When CaCeAg2Br8 (P2/m) is calculated with r2SCAN+rVV10 shifted to the HSE06 gap, the refractive index at long wavelengths is 2.29, the electronic permittivity is 5.22, the refractive index at 589 nm is 2.05, the birefringence at long wavelengths is 0.257, the birefringence at 589 nm is 1.275 and the onset of direct absorption at 1 per μm is 1.19 eV.
When C3H14N2O11S2U (P2/c) is calculated with r2SCAN+rVV10 shifted to the HSE06 gap, the refractive index at long wavelengths is 1.63, the electronic permittivity is 2.67, the refractive index at 589 nm is 1.65, the birefringence at long wavelengths is 0.062, the birefringence at 589 nm is 0.059 and the Abbe number is 45.
When RbGaSnF6 (P3) is calculated with r2SCAN shifted to the HSE06 gap, the refractive index at long wavelengths is 1.58, the electronic permittivity is 2.50, the refractive index at 589 nm is 1.60, the birefringence at long wavelengths is 0.048, the birefringence at 589 nm is 0.054 and the Abbe number is 38.
We ran r2SCAN+rVV10 shifted to the HSE06 gap on Mg3In2Cl8 (C2/m) and found that its refractive index at long wavelengths is 1.82, its electronic permittivity is 3.30, its refractive index at 589 nm is 1.87, its birefringence at long wavelengths is 0.035, its birefringence at 589 nm is 0.035 and its Abbe number is 23.